Within r²SCAN+U shifted to the HSE06 gap, TlCrMoF6 (C2/c) is found to have a static refractive index n(0) of 1.56, an electronic part of the relative permittivity (ε_el) of 2.44, a n(589 nm) of 1.58, an optical birefringence (λ → ∞) of 0.017, an optical birefringence at 589 nm of 0.017 and a ν_d of 46.

As measured, FeO (rock salt, Fm-3m) has a refractive index of 2.23. As measured, FeO (rocksalt, Fm-3m) has an electronic permittivity of 9.6 (nonstoichiometric Fe1-xO, infrared). iron monoxide (C2/c, no. 15) was studied in r²SCAN+U shifted to the HSE06 gap, where its static refractive index n(0) equals 2.18, its electronic part of the relative permittivity (ε_el) equals 4.75, its n(589 nm) equals 2.26, its optical birefringence (λ → ∞) equals 0.050, its optical birefringence at 589 nm equals 0.071 and its lowest photon energy with direct absorption coefficient α_dir ≥ 1 μm⁻¹ equals 3.41 eV.

Within r²SCAN shifted to the HSE06 gap, ZrCeSr2O6 (P21/c, no. 14) is found to have a static refractive index n(0) of 1.99, an electronic part of the relative permittivity (ε_el) of 3.96, a n(589 nm) of 2.04, an optical birefringence (λ → ∞) of 0.014, an optical birefringence at 589 nm of 0.015 and a ν_d of 30.

CdSrB2O5 (C2/c, no. 15) was studied in r²SCAN shifted to the HSE06 gap, where its static refractive index n(0) equals 1.73, its electronic part of the relative permittivity (ε_el) equals 2.99, its n(589 nm) equals 1.75, its optical birefringence (λ → ∞) equals 0.020, its optical birefringence at 589 nm equals 0.022 and its ν_d equals 57.

Within r²SCAN shifted to the HSE06 gap, Al3YN4 (Cm, no. 8) is found to have a static refractive index n(0) of 2.18, an electronic part of the relative permittivity (ε_el) of 4.76, a n(589 nm) of 2.24, an optical birefringence (λ → ∞) of 0.069, an optical birefringence at 589 nm of 0.080 and a ν_d of 27.

SnPdS4 (C2/m, no. 12) was studied in r²SCAN+rVV10 shifted to the HSE06 gap, where its static refractive index n(0) equals 3.49, its electronic part of the relative permittivity (ε_el) equals 12.2, its n(589 nm) equals 4.76, its optical birefringence (λ → ∞) equals 0.272, its optical birefringence at 589 nm equals 0.435 and its lowest photon energy with direct absorption coefficient α_dir ≥ 1 μm⁻¹ equals 1.68 eV.

InSbS4 (P2/m, no. 10) was studied in r²SCAN+rVV10 shifted to the HSE06 gap, where its static refractive index n(0) equals 2.78, its electronic part of the relative permittivity (ε_el) equals 7.73, its n(589 nm) equals 3.07, its optical birefringence (λ → ∞) equals 0.055, its optical birefringence at 589 nm equals 0.229 and its lowest photon energy with direct absorption coefficient α_dir ≥ 1 μm⁻¹ equals 1.60 eV.

Within r²SCAN+rVV10 shifted to the HSE06 gap, Cu2CdGeTe3Se (Cm) is found to have a static refractive index n(0) of 3.45, an electronic part of the relative permittivity (ε_el) of 11.9, a n(589 nm) of 3.07, an optical birefringence (λ → ∞) of 0.236, an optical birefringence at 589 nm of 0.055 and a lowest photon energy with direct absorption coefficient α_dir ≥ 1 μm⁻¹ of 0.78 eV.

Pd3Cs2S4 (Fmmm, no. 69) was studied in r²SCAN+rVV10 shifted to the HSE06 gap, where its static refractive index n(0) equals 2.50, its electronic part of the relative permittivity (ε_el) equals 6.26, its n(589 nm) equals 2.79, its optical birefringence (λ → ∞) equals 0.038, its optical birefringence at 589 nm equals 0.090 and its lowest photon energy with direct absorption coefficient α_dir ≥ 1 μm⁻¹ equals 2.49 eV.

In2SiF6 (Fmmm, no. 69) was studied in r²SCAN+rVV10 shifted to the HSE06 gap, where its static refractive index n(0) equals 1.84, its electronic part of the relative permittivity (ε_el) equals 3.39, its n(589 nm) equals 1.93, its optical birefringence (λ → ∞) equals 0.187, its optical birefringence at 589 nm equals 0.277 and its ν_d equals 12.

Within r²SCAN shifted to the HSE06 gap, lanthanum tantalum oxynitride (P21/c, no. 14) is found to have a static refractive index n(0) of 2.81, an electronic part of the relative permittivity (ε_el) of 7.91, a n(589 nm) of 3.06, an optical birefringence (λ → ∞) of 0.300, an optical birefringence at 589 nm of 0.444 and a lowest photon energy with direct absorption coefficient α_dir ≥ 1 μm⁻¹ of 2.65 eV.

Within r²SCAN+rVV10 shifted to the HSE06 gap, SnCa2Se3 (Immm, no. 71) is found to have a static refractive index n(0) of 3.00, an electronic part of the relative permittivity (ε_el) of 8.98, an optical birefringence (λ → ∞) of 0.708, an optical birefringence at 589 nm of 0.573, a lowest photon energy with direct absorption coefficient α_dir ≥ 1 μm⁻¹ of 1.76 eV and a calculated absorption edge offset above E_g of 0.08 eV.